First-principles data

[transition-state theory with Eckart tunneling on ωB97M-V//ωB97X-D3(BJ)] gas-phase silylation reaction SnCl4 + Si2Cl6 → Sn(SiCl3)Cl3 + SiCl4 (remark: not checked against measurements): common logarithm of the high-pressure limiting rate coefficient in cm³ molecule⁻¹ s⁻¹ at 100 °C = -52.4, common logarithm of the high-pressure limiting rate coefficient in cm³ molecule⁻¹ s⁻¹ at 200 °C = -44.6, common logarithm of the high-pressure limiting rate coefficient in cm³ molecule⁻¹ s⁻¹ at 300 °C = -39.4, common logarithm of the high-pressure limiting rate coefficient in cm³ molecule⁻¹ s⁻¹ at 400 °C = -35.8
[transition-state theory with Eckart tunneling on PBE0-D3(BJ)//ωB97X-D3(BJ)] gas-phase silylation Ti(N(CH3)2)2Cl2 + Si2H6 → Ti(N(CH3)2)2(SiH3)Cl + SiH3Cl (remark: not checked against measurements): common logarithm of the high-pressure limiting rate coefficient in cm³ molecule⁻¹ s⁻¹ at 100 °C = -38.3, common logarithm of the high-pressure limiting rate coefficient in cm³ molecule⁻¹ s⁻¹ at 200 °C = -33.6, common logarithm of the high-pressure limiting rate coefficient in cm³ molecule⁻¹ s⁻¹ at 300 °C = -30.5, common logarithm of the high-pressure limiting rate coefficient in cm³ molecule⁻¹ s⁻¹ at 400 °C = -28.3
[transition-state theory with Eckart tunneling on r²SCAN-D4//ωB97X-D3(BJ)] gas-phase protolysis Cu(iPr-amd) + (CH3)2NNH2 → Cu(CH3N(CH3)NH) + HiPr-amd, HiPr-amd: N,N'-diisopropylacetamidine, iPr-amd: N,N'-diisopropylacetamidinate (remark: the same calculation in ωB97M-V missed its lab check on rates; in ωB97M-V at 300 °C it's limited by the products' separation, so only an upper bound; overstated, as the saddle lies below the reactants): common logarithm of the high-pressure limiting rate coefficient in cm³ molecule⁻¹ s⁻¹ at 100 °C = -11.9, common logarithm of the high-pressure limiting rate coefficient in cm³ molecule⁻¹ s⁻¹ at 200 °C = -11.2, common logarithm of the high-pressure limiting rate coefficient in cm³ molecule⁻¹ s⁻¹ at 300 °C = -10.7, common logarithm of the high-pressure limiting rate coefficient in cm³ molecule⁻¹ s⁻¹ at 400 °C = -10.4
[transition-state theory with Eckart tunneling on ωB97M-V//ωB97X-D3(BJ)] the gas-phase ligand exchange Ga(C2H5)3 + GeH4 → GaH(C2H5)2 + GeH3CH2CH3 (remark: not checked against measurements): common logarithm of the high-pressure limiting rate coefficient in cm³ molecule⁻¹ s⁻¹ at 100 °C = -32.8, common logarithm of the high-pressure limiting rate coefficient in cm³ molecule⁻¹ s⁻¹ at 200 °C = -28.8, common logarithm of the high-pressure limiting rate coefficient in cm³ molecule⁻¹ s⁻¹ at 300 °C = -26.2, common logarithm of the high-pressure limiting rate coefficient in cm³ molecule⁻¹ s⁻¹ at 400 °C = -24.3
[transition-state theory with Eckart tunneling on PW6B95-D3(BJ)//ωB97X-D3(BJ)] the gas-phase ligand exchange BBr3 + SiCl4 → BBr2Cl + SiBrCl3 (remark: not checked against measurements): common logarithm of the high-pressure limiting rate coefficient in cm³ molecule⁻¹ s⁻¹ at 100 °C = -33.0, common logarithm of the high-pressure limiting rate coefficient in cm³ molecule⁻¹ s⁻¹ at 200 °C = -29.2, common logarithm of the high-pressure limiting rate coefficient in cm³ molecule⁻¹ s⁻¹ at 300 °C = -26.6, common logarithm of the high-pressure limiting rate coefficient in cm³ molecule⁻¹ s⁻¹ at 400 °C = -24.8
[transition-state theory with Eckart tunneling on PBE0-D3(BJ)//ωB97X-D3(BJ)] the gas-phase ligand exchange HfF4 + SnCl4 → HfClF3 + SnCl3F (remark: not checked against measurements; overstated, as the saddle lies below the reactants): common logarithm of the high-pressure limiting rate coefficient in cm³ molecule⁻¹ s⁻¹ at 100 °C = -16.0, common logarithm of the high-pressure limiting rate coefficient in cm³ molecule⁻¹ s⁻¹ at 200 °C = -14.5, common logarithm of the high-pressure limiting rate coefficient in cm³ molecule⁻¹ s⁻¹ at 300 °C = -14.1, common logarithm of the high-pressure limiting rate coefficient in cm³ molecule⁻¹ s⁻¹ at 400 °C = -14.1
[transition-state theory with Eckart tunneling on ωB97M-V//ωB97X-D3(BJ)] gas-phase abstraction Ru(cod)(CO)3 + Cl → Ru(cyclo[CH2CH2CHCHCH2CHCHCH])(CO)3 + HCl, cod: 1,5-cyclooctadiene (remark: not checked against measurements; in ωB97M-V at 300 °C it's limited by collisions, so only an upper bound; overstated, as the saddle lies below the reactants): common logarithm of the high-pressure limiting rate coefficient in cm³ molecule⁻¹ s⁻¹ at 100 °C = -9.4, common logarithm of the high-pressure limiting rate coefficient in cm³ molecule⁻¹ s⁻¹ at 200 °C = -9.4, common logarithm of the high-pressure limiting rate coefficient in cm³ molecule⁻¹ s⁻¹ at 300 °C = -9.3, common logarithm of the high-pressure limiting rate coefficient in cm³ molecule⁻¹ s⁻¹ at 400 °C = -9.3
[transition-state theory with Eckart tunneling on ωB97M-V//ωB97X-D3(BJ)] gas-phase silylation reaction W(CH3)6 + Si2H6 → W(SiH3)(CH3)5 + SiH3CH3 (remark: not checked against measurements; part of the path wasn't followed, so the barrier may be higher): common logarithm of the high-pressure limiting rate coefficient in cm³ molecule⁻¹ s⁻¹ at 100 °C = -34.3, common logarithm of the high-pressure limiting rate coefficient in cm³ molecule⁻¹ s⁻¹ at 200 °C = -30.7, common logarithm of the high-pressure limiting rate coefficient in cm³ molecule⁻¹ s⁻¹ at 300 °C = -28.3, common logarithm of the high-pressure limiting rate coefficient in cm³ molecule⁻¹ s⁻¹ at 400 °C = -26.7
[transition-state theory with Eckart tunneling on r²SCAN-D4//ωB97X-D3(BJ)] gas-phase protolysis MoH2(EtCp)2 + HI → MoH(EtCp)2I + H2 (remark: the same calculation in ωB97M-V missed its lab check on rates): common logarithm of the high-pressure limiting rate coefficient in cm³ molecule⁻¹ s⁻¹ at 100 °C = -22.9, common logarithm of the high-pressure limiting rate coefficient in cm³ molecule⁻¹ s⁻¹ at 200 °C = -20.9, common logarithm of the high-pressure limiting rate coefficient in cm³ molecule⁻¹ s⁻¹ at 300 °C = -19.6, common logarithm of the high-pressure limiting rate coefficient in cm³ molecule⁻¹ s⁻¹ at 400 °C = -18.6
[transition-state theory with Eckart tunneling on PW6B95-D3(BJ)//ωB97X-D3(BJ)] gas-phase silylation reaction Rh(CH2CHCH2)3 + Si2Cl6 → Rh(CH2CHCH2)2(SiCl3) + SiCl3CH2CHCH2 (remark: not checked against measurements; part of the path wasn't followed, so the barrier may be higher): common logarithm of the high-pressure limiting rate coefficient in cm³ molecule⁻¹ s⁻¹ at 100 °C = -31.2, common logarithm of the high-pressure limiting rate coefficient in cm³ molecule⁻¹ s⁻¹ at 200 °C = -28.1, common logarithm of the high-pressure limiting rate coefficient in cm³ molecule⁻¹ s⁻¹ at 300 °C = -26.0, common logarithm of the high-pressure limiting rate coefficient in cm³ molecule⁻¹ s⁻¹ at 400 °C = -24.6
[transition-state theory with Eckart tunneling on r²SCAN-D4//ωB97X-D3(BJ)] reaction of RhClI2 with HI to form RhI3 and HCl in the gas phase (remark: the same calculation in ωB97M-V missed its lab check on rates; a ground state's spin is unsure; overstated, as the saddle lies below the reactants): common logarithm of the high-pressure limiting rate coefficient in cm³ molecule⁻¹ s⁻¹ at 100 °C = -9.7, common logarithm of the high-pressure limiting rate coefficient in cm³ molecule⁻¹ s⁻¹ at 200 °C = -9.7, common logarithm of the high-pressure limiting rate coefficient in cm³ molecule⁻¹ s⁻¹ at 300 °C = -10.1, common logarithm of the high-pressure limiting rate coefficient in cm³ molecule⁻¹ s⁻¹ at 400 °C = -10.5
[transition-state theory with Eckart tunneling on PBE0-D3(BJ)//ωB97X-D3(BJ)] the gas-phase protolysis Hf(CH3O)4 + CH3CH2OH → Hf(CH3CH2O)(CH3O)3 + CH3OH (remark: the same calculation in ωB97M-V missed its lab check on rates; overstated, as the saddle lies below the reactants): common logarithm of the high-pressure limiting rate coefficient in cm³ molecule⁻¹ s⁻¹ at 100 °C = -12.4, common logarithm of the high-pressure limiting rate coefficient in cm³ molecule⁻¹ s⁻¹ at 200 °C = -12.8, common logarithm of the high-pressure limiting rate coefficient in cm³ molecule⁻¹ s⁻¹ at 300 °C = -13.1, common logarithm of the high-pressure limiting rate coefficient in cm³ molecule⁻¹ s⁻¹ at 400 °C = -13.3
[transition-state theory with Eckart tunneling on CCSD(T)//ωB97X-D3(BJ)] ligand redistribution MoH3Cl(g) + SiH4(g) → MoH4(g) + SiH3Cl(g) (remark: not checked against measurements; its basis overbinds saddles with such heavy atoms, so the barrier is probably too low): common logarithm of the high-pressure limiting rate coefficient in cm³ molecule⁻¹ s⁻¹ at 100 °C = -21.8, common logarithm of the high-pressure limiting rate coefficient in cm³ molecule⁻¹ s⁻¹ at 200 °C = -19.8, common logarithm of the high-pressure limiting rate coefficient in cm³ molecule⁻¹ s⁻¹ at 300 °C = -18.5, common logarithm of the high-pressure limiting rate coefficient in cm³ molecule⁻¹ s⁻¹ at 400 °C = -17.5
[transition-state theory with Eckart tunneling on PBE0-D3(BJ)//ωB97X-D3(BJ)] addition RuOF4(g) + SiH2Cl2(g) → Ru(SiH2ClO)ClF4(g) (remark: not checked against measurements; spin-contaminated; part of the path wasn't followed, so the barrier may be higher; needs a change of spin, so may be far slower; may be far slower at low pressure; a path in another spin may be far faster): log10(k∞/cm³ molecule⁻¹ s⁻¹) at 100 °C on the singlet surface = -32.6, log10(k∞/cm³ molecule⁻¹ s⁻¹) at 200 °C on the singlet surface = -28.7, log10(k∞/cm³ molecule⁻¹ s⁻¹) at 300 °C on the singlet surface = -26.2, log10(k∞/cm³ molecule⁻¹ s⁻¹) at 400 °C on the singlet surface = -24.4
[transition-state theory with Eckart tunneling on r²SCAN-D4//ωB97X-D3(BJ)] reaction of In(CH3)Cl2 with HCl to form InCl3 and CH4 in the gas phase (remark: the same calculation in ωB97M-V missed its lab check on rates): common logarithm of the high-pressure limiting rate coefficient in cm³ molecule⁻¹ s⁻¹ at 100 °C = -18.7, common logarithm of the high-pressure limiting rate coefficient in cm³ molecule⁻¹ s⁻¹ at 200 °C = -17.6, common logarithm of the high-pressure limiting rate coefficient in cm³ molecule⁻¹ s⁻¹ at 300 °C = -16.9, common logarithm of the high-pressure limiting rate coefficient in cm³ molecule⁻¹ s⁻¹ at 400 °C = -16.3
[transition-state theory with Eckart tunneling on PBE0-D3(BJ)//ωB97X-D3(BJ)] the gas-phase abstraction Sc(N(CH3)2)3 + CH3 → Sc(CH3NCH2)(N(CH3)2)2 + CH4 (remark: not checked against measurements): common logarithm of the high-pressure limiting rate coefficient in cm³ molecule⁻¹ s⁻¹ at 100 °C = -11.8, common logarithm of the high-pressure limiting rate coefficient in cm³ molecule⁻¹ s⁻¹ at 200 °C = -12.0, common logarithm of the high-pressure limiting rate coefficient in cm³ molecule⁻¹ s⁻¹ at 300 °C = -12.2, common logarithm of the high-pressure limiting rate coefficient in cm³ molecule⁻¹ s⁻¹ at 400 °C = -12.3
[transition-state theory with Eckart tunneling on ωB97M-V//ωB97X-D3(BJ)] ligand swap between SiH[N(CH3)2]3 and AlCl3 in the gas phase, forming SiCl[N(CH3)2]3 + AlHCl2 (remark: not checked against measurements; the pair may be trapped as a complex): common logarithm of the high-pressure limiting rate coefficient in cm³ molecule⁻¹ s⁻¹ at 100 °C = -18.9, common logarithm of the high-pressure limiting rate coefficient in cm³ molecule⁻¹ s⁻¹ at 200 °C = -18.2, common logarithm of the high-pressure limiting rate coefficient in cm³ molecule⁻¹ s⁻¹ at 300 °C = -17.8, common logarithm of the high-pressure limiting rate coefficient in cm³ molecule⁻¹ s⁻¹ at 400 °C = -17.4
[transition-state theory with Eckart tunneling on ωB97M-V//ωB97X-D3(BJ)] addition OsO4(g) + HI(g) → OsO3(OH)I(g) (remark: not checked against measurements; may be far slower at low pressure): common logarithm of the high-pressure limiting rate coefficient in cm³ molecule⁻¹ s⁻¹ at 100 °C = -25.5, common logarithm of the high-pressure limiting rate coefficient in cm³ molecule⁻¹ s⁻¹ at 200 °C = -22.8, common logarithm of the high-pressure limiting rate coefficient in cm³ molecule⁻¹ s⁻¹ at 300 °C = -20.9, common logarithm of the high-pressure limiting rate coefficient in cm³ molecule⁻¹ s⁻¹ at 400 °C = -19.6
[transition-state theory with Eckart tunneling on CCSD(T)//ωB97X-D3(BJ)] reaction of TiF4 with PH3 to form Ti(PH2)F3 and HF in the gas phase (remark: the same calculation in ωB97M-V missed its lab check on rates; its basis overbinds saddles with such heavy atoms, so the barrier is probably too low): common logarithm of the high-pressure limiting rate coefficient in cm³ molecule⁻¹ s⁻¹ at 100 °C = -36.0, common logarithm of the high-pressure limiting rate coefficient in cm³ molecule⁻¹ s⁻¹ at 200 °C = -31.1, common logarithm of the high-pressure limiting rate coefficient in cm³ molecule⁻¹ s⁻¹ at 300 °C = -27.9, common logarithm of the high-pressure limiting rate coefficient in cm³ molecule⁻¹ s⁻¹ at 400 °C = -25.6
[transition-state theory with Eckart tunneling on r²SCAN-D4//ωB97X-D3(BJ)] ligand redistribution MoH(O)2Br(g) + SiH4(g) → MoH2(O)2(g) + SiH3Br(g) (remark: not checked against measurements): common logarithm of the high-pressure limiting rate coefficient in cm³ molecule⁻¹ s⁻¹ at 100 °C = -25.1, common logarithm of the high-pressure limiting rate coefficient in cm³ molecule⁻¹ s⁻¹ at 200 °C = -22.6, common logarithm of the high-pressure limiting rate coefficient in cm³ molecule⁻¹ s⁻¹ at 300 °C = -21.0, common logarithm of the high-pressure limiting rate coefficient in cm³ molecule⁻¹ s⁻¹ at 400 °C = -19.8
[transition-state theory with Eckart tunneling on PW6B95-D3(BJ)//ωB97X-D3(BJ)] CoH(tmeda)Cl + SiCl(CH3)3 product channel of the gas-phase Co(tmeda)Cl2 + SiH(CH3)3 reaction, tmeda: tetramethylethylenediamine (remark: not checked against measurements): common logarithm of the high-pressure limiting rate coefficient in cm³ molecule⁻¹ s⁻¹ at 100 °C = -29.2, common logarithm of the high-pressure limiting rate coefficient in cm³ molecule⁻¹ s⁻¹ at 200 °C = -26.4, common logarithm of the high-pressure limiting rate coefficient in cm³ molecule⁻¹ s⁻¹ at 300 °C = -24.6, common logarithm of the high-pressure limiting rate coefficient in cm³ molecule⁻¹ s⁻¹ at 400 °C = -23.2
[transition-state theory with Eckart tunneling on PW6B95-D3(BJ)//ωB97X-D3(BJ)] the gas-phase abstraction Si(CH3)3(N(CH3)2) + CF3 → Si(CH3)3(N(CH2)(CH3)) + CHF3: common logarithm of the high-pressure limiting rate coefficient in cm³ molecule⁻¹ s⁻¹ at 100 °C = -14.9, common logarithm of the high-pressure limiting rate coefficient in cm³ molecule⁻¹ s⁻¹ at 200 °C = -14.8, common logarithm of the high-pressure limiting rate coefficient in cm³ molecule⁻¹ s⁻¹ at 300 °C = -14.8, common logarithm of the high-pressure limiting rate coefficient in cm³ molecule⁻¹ s⁻¹ at 400 °C = -14.7
[transition-state theory with Eckart tunneling on PBE0-D3(BJ)//ωB97X-D3(BJ)] gas-phase reaction MoCp2 + Si(NH2)(OSiH3)3 → MoH(NHSi(OSiH3)3)Cp2, second reactant: a molecular model of an amino group on oxide; surface modeled: silicon oxynitride (remark: not checked against measurements; needs a change of spin, so may be far slower; another path, which needs no crossing of spins, may set the rate): log10(k∞/cm³ molecule⁻¹ s⁻¹) at 100 °C on the singlet surface = -22.3, log10(k∞/cm³ molecule⁻¹ s⁻¹) at 200 °C on the singlet surface = -21.4, log10(k∞/cm³ molecule⁻¹ s⁻¹) at 300 °C on the singlet surface = -20.8, log10(k∞/cm³ molecule⁻¹ s⁻¹) at 400 °C on the singlet surface = -20.3
[transition-state theory with Eckart tunneling on PW6B95-D3(BJ)//ωB97X-D3(BJ)] gas-phase reaction Hf(CH3O)(MeCp)2(CH3) + HOSiH2OSiH2OH → Hf(OSiH2OSiH2OH)(CH3O)(MeCp)2 + CH4, path: direct proton transfer from the second OH; second reactant: a molecular model of a pair of neighbouring silanols; surface modeled: silica (remark: not checked against measurements; overstated, as the saddle lies below the reactants): common logarithm of the high-pressure limiting rate coefficient in cm³ molecule⁻¹ s⁻¹ at 100 °C = -18.5, common logarithm of the high-pressure limiting rate coefficient in cm³ molecule⁻¹ s⁻¹ at 200 °C = -18.5, common logarithm of the high-pressure limiting rate coefficient in cm³ molecule⁻¹ s⁻¹ at 300 °C = -18.5, common logarithm of the high-pressure limiting rate coefficient in cm³ molecule⁻¹ s⁻¹ at 400 °C = -18.4